r2SCAN meta-GGA gives wurtzite-structure AlN with 6.25% anion-site occupancy by oxygen and 2.08% charge-compensating metal-site vacancies ((0001) film at +1% biaxial strain, Al47N45O3 cell) (remark: not checked against measurements) an a of 3.139 Å and a unit-cell dimension along the c axis of 4.940 Å. r2SCAN meta-GGA gives an O atom (of a hydroxyl; neighbours Ga at 1.89 Å (which has 5 O), Ga at 1.90 Å (5 O); H at 1.004 Å; 1.0 Å from the defect) at interstitial H (charge +1; as a hydroxyl; nearest metals Zn at 2.4 Å, Ga at 2.6 Å, Ga at 2.6 Å, Zn at 2.8 Å and Zn at 2.8 Å) in Ga-Zn-O in the amorphous phase (Ga:Zn at. ratio 5:1) (remark: not checked against measurements; a learned potential made the glass; without the cell's charged background, about 0.2 eV higher per unit of positive charge; with the core hole its sign may differ) an O 1s XPS binding energy shift (initial-state approximation) referenced to the mean of all O sites in the defect-free film of 0.21 eV and a ΔEB(O 1s, initial state) with respect to the same site in the defect-free cell of 1.11 eV. rev-vdW-DF2 gives ZrCp(NMe2)3 adsorbed on θ-TaN(0001), with a full layer of NH in the places of the next N (coverage 1.12 per nm², intact) (remark: not checked against measurements; an idealized termination) an energy of adsorption, negative when adsorption is favorable of -0.83 eV. r2SCAN+rVV10//rev-vdW-DF2 predicts that dissociation of adsorbed SiH3OC(CH3)(CHC(CH3)(O)) into acac* and SiH3* on Rh(111) (acac: acetylacetonate) (remark: the same calculation in rev-vdW-DF2 missed its lab check; a lower, chelated state may have been missed; the barrier may be far too high, as the path may not begin at the reactant's lowest pose; it probably has a faster way to split; no saddle was found on the path; the slab's lower magnetic state isn't used; a reactant or product has no intact minimum; further bonds break past the saddle) has a proposed-path barrier height above the adsorbed initial state of 1.18 eV. ωB97M-V//ωB97X-D3(BJ) predicts that gaseous ClNO2 (name: nitryl chloride) has a weight of Cl-centered 3p orbitals in the vertical-ionization hole orbital of 51 %, a weight of O-centered 2p orbitals in the vertical-ionization hole orbital of 49 % and a root-mean-square orbital radius r_rms of the electron removed by vertical ionization of 1.6 Å. HSE06-D3//r2SCAN+rVV10 gives atomic Cl adsorbed on diamond(111), with one H on each top C atom (coverage 1.14 per nm²) (remark: not checked against measurements; the program warned about an electronic state; the gap nearly closes, so it's sensitive to the cell and method) an energy of adsorption, negative when adsorption is favorable of -0.79 eV and an adsorption energy E_ads, with ½ E(Cl2) as the adsorbate reference of 0.52 eV. HSE06 + Boltzmann transport with a constant mean free path predicts that hexagonal Lu5Pb3 [#193] (r2SCAN structure) (remark: the same calculation in r2SCAN missed its lab check) has an apparent carrier density 1/(e·abs(⟨RH⟩)) at 295 K of 0.933 ×10²² cm⁻³ and a Hall mobility per nanometre of carrier mean free path (T = 295 K) of 1.61 cm2/V·s. rev-vdW-DF2 predicts that adsorbed C2 on Ru(10-15) has a net Bader charge of the adsorbate of -0.92 e, a work function change upon adsorption at one adsorbate per 1.35 nm² of 0.11 eV and an upper end of the adsorbate's harmonic vibrational spectrum of 1299 cm⁻¹. r2SCAN with a full core hole gives an O atom (neighbours Ga at 1.82 Å (which has 5 O), Ga at 1.84 Å (4 O), Ga at 1.89 Å (4 O); 3.07 Å from the defect) at an O vacancy (charge +2; the missing O was bonded to 3 Ga; nearest metals Ga at 2.2 Å, Ga at 2.4 Å, Ga at 2.7 Å, Ga at 3.4 Å and Ga at 3.5 Å) in Ga2O3 with an amorphous structure (1 eV broadening, energy scale calibrated to ZnO's measured peak) (remark: not checked against measurements; a learned potential made the glass) a X-ray absorption cross-section σ at O K-edge peak 1 of 2 of 1.13 Mb and an oxygen K-edge photoabsorption cross section at peak 2 of 2 of 1.08 Mb. r2SCAN-D4//ωB97X-D3(BJ) predicts that dissociative electron ionisation of an isolated RuF3(NH2) molecule giving neutral RuF2(NH2), F⁺ and 2 outgoing electrons (remark: not checked against measurements; a ground state's spin is unsure) has a thermochemical reaction threshold ΔE(0 K) of 21.60 eV. DFT-LDA gives Ga-substituted rutile TiO2 (8-f.u. supercell, 2 Ga_Ti, 1 oxygen vacancy) (lowest arrangement found, (101) film clamped to the lattice of SnO2, space group P1, the ideal rutile cell's axes, single domain at 0 K and fixed strain) (remark: the same calculation in r2SCAN+rVV10 missed its lab check; for one orientation of the dopants; the cell is polar, so this may be a frozen ferroelectric's response; undoped rutile TiO2 comes out much too soft) an out-of-plane dielectric constant between fields of ±1 MV/cm of 60.9, an electric-field-induced polarisation at 1 MV/cm along the stiffer of the two film-normal directions of 4.72 μC/cm² and a stored energy density at an out-of-plane field of 1 MV/cm in the stiffer direction of 2.31 J/cm³. r2SCAN+SOC + Boltzmann transport with a constant mean free path predicts that tetragonal Au2Ga2Sr [#129] (r2SCAN structure) (remark: not checked against measurements) has an orbital magnetoresistance with the field perpendicular to the current (three-axis average, field × mean free path = 100 T nm) of 2.3 %, an orbital magnetoresistance with the field perpendicular to the current (three-axis average, field × mean free path = 1000 T nm) of 75 %, a longitudinal orbital magnetoresistance Δρ/ρ at Bℓ = 100 T nm, averaged over three axes of 0.79 % and a longitudinal orbital magnetoresistance Δρ/ρ at Bℓ = 1000 T nm, averaged over three axes of 12 %. r2SCAN meta-GGA predicts that N-substituted 3C-SiC (F-43m) at a doping level of 1.8×10²¹ atoms/cm³ (3.7% of C lattice positions) (periodic array of neutral dopants, at the undoped r2SCAN lattice) (remark: the same calculation in HSE06 missed its lab check) has an optical effective mass change with SOC relative to the value without SOC (undoped host, rigid bands, equal electron count) of 0.0 %. r2SCAN+rVV10//rev-vdW-DF2 gives SiHBr3* → SiHBr2* + Br* on the Si-terminated TaSi2(10-12) surface (remark: the same calculation in rev-vdW-DF2 missed its lab check; a lower path, on which other bonds change too, may exist) a reaction barrier measured from the adsorbed reactant of 0.39 eV and an Ea,app (from the gas-phase reactant) of -0.12 eV. HSE06 on r2SCAN geometries gives an In atom (bonded to 5 O; 3.99 Å from the defect) at an O vacancy (charge 0; the missing O was bonded to 3 In; nearest metals In at 1.7 Å, In at 2.0 Å, In at 2.6 Å, Zn at 3.3 Å and In at 3.6 Å) in amorphous oxide with a metal composition of In:Ga:Zn = 3:1:1 (remark: such values missed their lab check, which had only other elements; a learned potential made the glass) a ¹¹⁵In NQCC (C_Q) of 224 MHz. ωB97M-V//ωB97X-D3(BJ) gives the gas-phase dissociative ionization e⁻ + RhCl(NH2) → RhCl⁺ + NH2 + 2 e⁻ (remark: not checked against measurements; a ground state's spin is unsure) a thermochemical reaction threshold ΔE(0 K) of 11.39 eV. CCSD(T)//ωB97X-D3(BJ) predicts that dissociative electron ionisation of an isolated VS2 molecule giving neutral VS, S⁺ and 2 outgoing electrons (remark: not checked against measurements; some of this molecule's thresholds have a large triples correction; spin-contaminated) has a thermochemical reaction threshold ΔE(0 K) of 14.58 eV. ωB97M-V/SMD//B3LYP-D4 predicts that the aqueous cleavage of the Sn-O bond of Sn(OH)3-OGa(OH)2(H2O) (a cluster model of an oxide of In, Ga, Zn or Sn, such as IGZO or ITO) by H3PO4 (3 further explicit waters, etchant at 1 mol/L, a path on which the metal first binds the new group) (remark: this method missed its lab check; rough, as its top isn't a saddle; the metal has fewer neighbors than in many solids, so may react far more easily than its film; the metal may hold too few waters; ωB97M-V's barriers on metals are below measured ones; forms with a further bridge, which can be much lower, were left out) has a gas-phase electronic energy component of the Gibbs free energy of activation at 25 °C of 137.8 kJ/mol, a continuum solvation term of the activation Gibbs energy ΔG‡ at 25 °C of -75.9 kJ/mol, a zero-point vibrational energy (ZPVE) contribution to the Gibbs energy of activation at 25 °C of -3.6 kJ/mol, a thermal enthalpy contribution to the Gibbs free energy of activation at 25 °C of -2.7 kJ/mol and an entropic barrier −TΔS‡ at 25 °C of 5.0 kJ/mol. DD-PBE0 on r2SCAN geometries predicts that one additional Mg atom in a low-density amorphous SiO2 network (charge 0, mean over cells' lowest sites) (remark: not checked against measurements; the glass is a bond-switching model) has an incorporation energy relative to an isolated Mg atom of -0.81 eV. detailed balance with unit sticking on optB88-vdW//rev-vdW-DF2 predicts that Al(C2H5)2(acac) adsorbed on Al-terminated RuAl(100) (acac: acetylacetonate) (remark: the same calculation in rev-vdW-DF2 missed its lab check on binding energies) has a log10(k_des/s⁻¹) at 200 °C of -9.9, a log10(k_des/s⁻¹) at 300 °C of -4.6 and a log10(k_des/s⁻¹) at 400 °C of -0.8. a collision-limit estimate on ωB97M(2)//PBE0-D3(BJ) predicts that the gas-phase reaction BBr3(NHMe2) → BBr3 + HNMe2 (remark: not checked against measurements) has a log₁₀ of the upper-bound high-pressure-limit rate coefficient in s⁻¹ at 200 °C of 2.6, a log₁₀ of the upper-bound high-pressure-limit rate coefficient in s⁻¹ at 300 °C of 5.4 and a log₁₀ of the upper-bound high-pressure-limit rate coefficient in s⁻¹ at 400 °C of 7.4. DFT (PBEsol) gives an ordered alloy with C on 1 of 8 Si sites in Si [Fd-3m] (neutral Si7C cell of symmetry P-43m) a mean lattice parameter ⟨a⟩ (host-cell basis) of 5.162 Å. PW6B95-D3(BJ)//ωB97X-D3(BJ) predicts that the gas-phase silylation WH2Cp2 + SiH2Cl2 → WH(SiHCl2)Cp2 + H2 (remark: not checked against measurements) has an enthalpy of activation at 298 K (singlet pathway, from separated reactants) of 123.0 kJ/mol. r2SCAN on r2SCAN+rVV10 geometries gives intact adsorbed GaEt3 on hydroxylated m-HfO2(-111) with terminal and bridging OH coverages of 2.3 and 2.3 nm⁻² (coverage 0.76 per nm²) an adsorption-induced vacuum level shift ΔE_vac (relative to the surface without adsorbate) of 0.13 eV.